When the (102) surface of HgBe3Te4 [C2] is calculated with DFT (r2SCAN), the surface formation energy is 0.32 J/m².